First-principles data

Crystal, Symmetry, System, Theory, Remark, Net spin on the atom (in its Voronoi cell) [electrons]
diamond cubic silicon, "Fd-3m, No. 227", "C-Sn pair (C(i)–Sn(Si)), charge +1, spin 1/2, about Cs symmetry, nucleus: Si with 4 Si at 2.33 to 2.36 Å, 3.2 Å from the atom with the most spin, mean of 2 alike", DD-PBE0 on HSE06 geometries, sensitive to the k-mesh, 0.038
monoclinic HfO2, P21/c, "Mn on Hf's site, charge 0, spin 3/2, about C1 symmetry, nucleus: Mn with 6 O at 1.84 to 2.16 Å, part of the defect and with the most spin", PBEsol on HSE06 geometries, -, 2.802
low quartz (silica), -, "F-F pair (FO–FO), charge -1, spin 1/2, about C1 symmetry, nucleus: Si with 4 O at 1.58 to 1.63 Å, 3.14 Å from the atom with the most spin", PBEsol on HSE06 geometries, this charge is never the stable one, 0.010
4H-SiC, P63mc, "N on C's site next to a vacancy of Si, 4H polytype, charge -1, spin 1, on the hexagonal site of C and the quasi-cubic site of Si, about Cs symmetry, nucleus: Si with 4 C at 1.82 to 1.90 Å, 1.82 Å from the atom with the most spin, mean of 2 alike, the lower in isotropic coupling's size of 2 such", PBEsol on HSE06 geometries, -, 0.007
β-silicon nitride, -, "Sb replacing N (SbN), charge -1, spin 1/2, on the N site with 3 Si at a mean 1.74 Å, about Cs symmetry, nucleus: Si with 4 N at 1.73 to 1.74 Å, 4.59 Å from the atom with the most spin", DD-PBE0 on HSE06 geometries, this charge is never the stable one, 0.018